First-principles data

Task: estimate the vdW-DF-C09 result for Si$_6$GeC$_5$ (space group #5) (remark: doubtful: it includes the strain energy of another functional's geometry).
Answer: formation energy referenced to the Imm2 phases of SiGe and SiC 60.83 meV per atom